Computed values

compound & symmetry & theory & result \\
\hline
Ba2GdInSe5 & #36 & r²SCAN+rVV10 & Ba phonon band center 86 cm-1; Gd phonon band center 103 cm-1; In phonon band center 121 cm-1; Se phonon band center 130 cm-1 \\
SrTi2O5 & C2 & r2SCAN meta-GGA & Sr phonon band center 115 cm-1; Ti phonon band center 328 cm-1; O phonon band center 422 cm-1 \\